{"compound": "baddeleyite (O₂Zr)", "system": "point defect As(O), charge +2, spin 1/2, on the O site with 3 Zr at a mean 2.09 Å, about C1 symmetry, nucleus: Zr with 6 O at 2.03 to 2.34 Å and 1 As at 2.86 Å, 2.86 Å from the atom with the most spin", "method": "PBEsol on HSE06 geometries", "remark": "this charge is never the stable one; the isotropic part is numerically unsure by about 3 MHz; the isotropic part lacks core polarization", "isotropic hyperfine parameter a for zirconium-91 [MHz]": -36.5}